According to DFT-r2SCAN, Mn₃SnN (R3̄m, #166) has a DOS within ~0.4 eV of EF of 0.405 states/eV per atom and a largest atomic spin magnetic moment of 2.895 Bohr magnetons. Experiment gives Mn3SnN (T1 tetragonal (c/a > 1)) an ordered moment of 3.5 μB (for Mn, Mn(III) site, approximate, preliminary data, neutron diffraction).